[DFT (r2SCAN)] amorphous InGaZnO4 (cooled at 270 K/ps), O atom (bonded to 2 In and 1 Ga at 1.81 to 2.14 Å), defect-free, quenched sample 6 (remark: such values missed their lab check; a learned potential made the glass): ¹⁷O C_Q = 4.77 MHz, η_Q = 0.33